Simulation summary

Q: What does PBEsol give for B82-Zr2Al?
A: The bulk modulus is 110 GPa.